Simulation summary

Compound, Symmetry, System, Theory, Result
Co2PtNi2Al5, "P4/mmm, #123", -, r²SCAN, density of states N(E) averaged over approximately E_F ± 0.2 eV 0.399 states/eV per atom
Y2Ni2Cu3, C2/m, "(100) surface, 4.4 Å film", GGA-PBEsol, density of states N(E) averaged over approximately E_F ± 0.2 eV 0.453 states/eV per atom
Sr2NbO4, "I4/mmm, #139", -, GGA-PBEsol, density of states N(E) averaged over approximately E_F ± 0.2 eV 0.398 states/eV per atom; G_Hill 63.92 GPa; Hill Young's modulus E_H 166.4 GPa; single-crystal elastic constant C11 272.3 GPa; single-crystal elastic constant C12 51.54 GPa; single-crystal elastic constant C13 92.20 GPa
Y6Au5Sn(010) slab, "Cmmm, #65", 22.8 Å slab, GGA-PBEsol, density of states N(E) averaged over approximately E_F ± 0.2 eV 0.689 states/eV per atom
NbSiSb, P4/nmm, "(101) surface, 13.3 Å film", r2SCAN+SOC, density of states N(E) averaged over approximately E_F ± 0.2 eV 0.538 states/eV per atom
NbTi2Mo2S10, Cm, "sheet, 1 layer", r2SCAN+D3(BJ), density of states N(E) averaged over approximately E_F ± 0.2 eV 0.494 states/eV per atom
TaW2B4, Immm, -, GGA-PBEsol, density of states N(E) averaged over approximately E_F ± 0.2 eV 0.305 states/eV per atom; G_Hill 217.9 GPa; Hill Young's modulus E_H 540.0 GPa; isotropic Poisson ratio (VRH) 0.239; polycrystalline longitudinal elastic wave velocity v_l 6.633 km/s; isotropic aggregate V_S 3.884 km/s
Ta2WB2, -, "(100) film, about 12 Å thick (on the ordered crystal's own axes)", HSE12s, density of states N(E) averaged over approximately E_F ± 0.2 eV 0.340 states/eV per atom
VSnS4, Imma, "(110) surface, 7.4 Å film", HSEsol, density of states N(E) averaged over approximately E_F ± 0.2 eV 0.143 states/eV per atom; largest single-site spin moment (m_max) 1.691 μ_B
Sc2SbSe(11-20) slab, "P-6m2, #187", 7.9 Å slab, mBEEF, density of states N(E) averaged over approximately E_F ± 0.2 eV 0.636 states/eV per atom
Pt8In, I4/mmm, "(001) surface, 5.9 Å film", mBEEF, density of states N(E) averaged over approximately E_F ± 0.2 eV 1.114 states/eV per atom
Au2SbTe, "R-3m, #166", -, r2SCAN+SOC, density of states N(E) averaged over approximately E_F ± 0.2 eV 0.481 states/eV per atom; Fermi-surface average of v_F 9.392 10⁵ m/s
LuVO4, -, "(001) surface slab, thickness ≈ 8 Å, indices referred to the ordered cell, Se substituted for the outermost O", r²SCAN, density of states N(E) averaged over approximately E_F ± 0.2 eV 0.246 states/eV per atom; spin polarisation near the Fermi level 58.43 %; largest single-site spin moment (m_max) 0.860 μ_B
Nb5Mo4, "P-3m1, #164", -, HSE12, density of states N(E) averaged over approximately E_F ± 0.2 eV 0.546 states/eV per atom
CrRu5(010) slab, "Cm, #8", 4.0 Å slab, r²SCAN, density of states N(E) averaged over approximately E_F ± 0.2 eV 1.142 states/eV per atom
W6Mo(100) slab, "C2/m, #12", 9.0 Å slab, DFT-LDA, density of states N(E) averaged over approximately E_F ± 0.2 eV 0.750 states/eV per atom